Computed values

| Crystal | Symmetry | Theory | Result |
|---|---|---|---|
| intermetallic Ca5IrAu2 | Pbam, No. 55 | r²SCAN | mean Bader charge on calcium atoms 1.29 e; mean Bader charge on iridium atoms -2.66 e; mean Bader charge on gold atoms -1.90 e |
| C4H4AgF4N2NbO | Cmce, No. 64 | r2SCAN+rVV10 | mean Bader charge on silver atoms 0.71 e; mean Bader charge on niobium atoms 3.03 e; mean Bader charge on carbon atoms 0.55 e; mean Bader charge on oxygen atoms -1.13 e; mean Bader charge on nitrogen atoms -1.28 e; mean Bader charge on hydrogen atoms 0.15 e |
| TiNbSi (titanium niobium silicide) | Pnma, No. 62 | r²SCAN | mean Bader charge on titanium atoms 1.25 e; mean Bader charge on niobium atoms 0.34 e; mean Bader charge on silicon atoms -1.59 e |
| Te2SeO7 | Pmn2_1, No. 31 | r2SCAN+rVV10 | mean Bader charge on tellurium atoms 2.53 e; mean Bader charge on selenium atoms 2.96 e; mean Bader charge on oxygen atoms -1.15 e |